DFT results

Compound  Symmetry  Case  Method  Remark  ΔH<sub>f</sub> [eV atom⁻¹]
ordered Sn<sub>0.2</sub>Si<sub>0.8</sub>C  R3m, rhombohedral  -  revPBE  doubtful: it includes the strain energy of another functional's geometry  0.07
ordered NiSi<sub>0.75</sub>Ge<sub>0.25</sub>  Pm, monoclinic  -  PBE  -  -0.44
TiMoCr<sub>2</sub>  Fm-3m, cubic  -  revPBE  -  0.00
ordered Ga<sub>1.5</sub>Al<sub>0.5</sub>O<sub>3</sub>  Cm, monoclinic  -  PBEsol  -  -2.21
In2BAlSb4  P-4m2  -  MACE-MPA-0 (machine-learned potential)  -  0.12
WMoN2  P3m1  P3m1 order with 6% unlike pairs  PBE  -  -0.31
1T-SnSSe  -  -  PBE+D3(BJ)  -  -0.44
Cu2InAlO5  P63/mmc  -  r2SCAN  -  -1.61